Computed values

According to HISS, an interfacial O-vacancy–NH complex at the orthorhombic HfO$_{2}$(100)/amorphous SiO$_{2}$ interface (0.3 Å into the orthorhombic HfO2 from interface 1) (remark: one site in one model; a nearby site is lower; a lower state of another sort isn't counted; includes a wider rearrangement of the stack; its depth differs with its charge; not checked against measurements) has a binding energy (positive if bound) relative to a free NH radical, charge +2 before and after of 1.88 eV.
At the DFT-HSE06 level, a near-interface O vacancy with added NH, for a-ZrO$_{2}$ on a-Al$_{2}$O$_{3}$ (0.1 Å into the amorphous Al2O3 from interface 1) (remark: one site in one model; includes a wider rearrangement of the stack; a lower structure may be missing; not checked against measurements) shows a binding energy (positive if bound) relative to a free NH radical, charge +2 before and after of 1.93 eV, a BE w.r.t. free NH radical (E$_{F}$ at amorphous ZrO$_{2}$ VB maximum, positive = bound) of 1.93 eV and a binding energy relative to an isolated NH radical (positive if bound) with the Fermi level at midgap of amorphous ZrO$_{2}$ of 3.68 eV.
At the HISS level, an O vacancy complexed with NH near the HfO$_{2}$-Si(001) interface (0.3 Å into the amorphous HfO2 from interface 1, the upper (001) face of Si against HfO2) (remark: one site in one model; the defect moves or rebonds away from this site; a nearby site is lower; the passivant doesn't stay bonded at the defect; includes a wider rearrangement of the stack; its depth differs with its charge; not checked against measurements) shows a binding energy of NH (positive for bound) referenced to the free NH radical, E$_{F}$ at the valence-band maximum of Si of 8.32 eV and a binding energy relative to an isolated NH radical (positive if bound), E$_{F}$ at the middle of the Si gap of 6.91 eV.
According to DFT-HSE06, an O vacancy with added NH near the interface of amorphous Al2O3 on β-Ga2O3(-201) (1.1 Å into the β-Ga2O3 from interface 1) (remark: one site in one model; the passivant doesn't stay bonded at the defect; includes a wider rearrangement of the stack; not checked against measurements) has a binding energy (positive if bound) relative to a free NH radical, charge +2 before and after of 3.65 eV, a binding energy (positive if bound) relative to a free NH radical, charge +1 before and after of 4.20 eV and a binding energy (positive if bound) relative to a free NH radical (Fermi level at the VBM of β-Ga2O3) of 3.65 eV.
At the DFT-r2SCAN level, a near-interface O vacancy with added NH, for a-SiO$_{2}$ on a-InGaZnO$_{4}$ (0.3 Å into the amorphous SiO2 from interface 1) (remark: one site in one model; a nearby site is lower; a lower state of another sort isn't counted; the passivant doesn't stay bonded at the defect; includes a wider rearrangement of the stack; not checked against measurements) shows a binding energy (positive if bound) relative to a free NH radical, charge +2 before and after of 4.36 eV, a BE w.r.t. free NH radical (E$_{F}$ at amorphous InGaZnO$_{4}$ VB maximum, positive = bound) of 4.72 eV and a binding energy relative to an isolated NH radical (positive if bound) with the Fermi level at midgap of amorphous InGaZnO$_{4}$ of 4.36 eV.